Simulation summary

compound & case & functional & remark & O K-edge absorption onset at a cross section of 0.25 Mb [eV] & O K-edge XAS centroid (528–548 eV) [eV] & location of the 1st of 4 maxima in the O K-edge absorption cross-section [eV] & E_peak (O K-edge XAS, 2nd of 4 peaks) [eV] & energy of the 3rd of 4 peaks in the O K-edge XAS spectrum [eV] & 4th peak energy in O K-XANES (of 4 peaks) [eV] \\
\hline
amorphous oxide of Ga and Zn in the atomic ratio 2:1 & O atom (neighbours Ga at 1.85 Å (which has 5 O), Zn at 1.88 Å (4 O), Zn at 1.95 Å (4 O)), no defects, quench #7, broadening = 1 eV, energy calibrated to expt. ZnO peak & LAK with a full core hole on r²SCAN geometries & such values missed their lab check; a learned potential made the glass & 532.13 & 538.55 & 534.7 & 537.0 & 541.2 & 545.2 \\